Computed values

- amorphous SiO2 with 4.1 OH per nm², etch step (*O)2SiF2 + HF(g) + iPrOH(g) → (*O)SiF3 + *OH + CH3(CH(CH3)(OH))(g) (HF breaking the Si-O back bond, with iPrOH as the proton's relay; once the site has reacted with 1 HF), at the Si that starts bonded to F at 1.57, F at 1.58, O at 1.60 and O at 1.61 Å, whose 1.61 Å bond breaks, 1.45 nm² cell: r2SCAN+rVV10 (remark: this method missed its lab check on barriers; one patch of a glass that a learned potential made; one site of one small amorphous model; the surface is metastable, as it has a lower form) ΔE‡ relative to the adsorbed reactants 0.59 eV, overall energy barrier (largest increase from any state to a subsequent one, including desorption) 1.08 eV
- H-terminated Si(110) (one H per surface Si atom), etch step H2O2(g) → H2O (near the surface, with no covalent bond to it) + O (on the site's own Si and its neighbour Si), with the surface's Si-Si (the named bond) parted (the first reaction of H2O2 near the Si-Si chain bond of (*Si)(*SiH)Si(OH)2; once the site has reacted with 1 H2O), simulation cell of 1.25 nm²: RPBE//r2SCAN+rVV10 (remark: r2SCAN+rVV10 missed its lab check on barriers; another bond may react more easily) ΔE‡ relative to the adsorbed reactants 0.79 eV, ΔE_TS vs. isolated reactants 0.61 eV, E_a (reverse) 5.20 eV
- amorphous Si3N4 with 4.3 NH2 and 4.3 NH per nm², etch step (*N)3Si(NH2) + HF(g) + HF(g) → (*N)2SiF(NH2) + *NH + HF(g) (HF breaking the Si-N back bond, with a second HF as the proton's relay), initial Si site coordination: 4 N at 1.73/1.73/1.79/1.79 Å, A_cell = 1.16 nm²: r2SCAN+rVV10 (remark: this method missed its lab check on barriers; a higher saddle may lie on the way; its edge-sharing tetrahedra may be unusually reactive; one patch of a glass that a learned potential made; one site of one small amorphous model; the saddle may be that of another motion; the surface is metastable, as it has a lower form) intrinsic barrier from the adsorbed state 0.87 eV